Computed values

| Compound | Space group | Theory | Result |
|---|---|---|---|
| VNi15In4 | #123 | r2SCAN | electron occupation of the 3d subshell per vanadium atom 3.9; occupied V 3d band center relative to the Fermi level -2.74 eV; electron occupation of the 3d subshell per nickel atom 8.9; occupied Ni 3d band center relative to the Fermi level -1.83 eV; electron occupation of the 5s subshell per indium atom 1.3; occupied In 5s band center relative to the Fermi level -6.71 eV |
| Mn2WAl | #225 | r2SCAN | cell volume per atom 14 Å3/atom |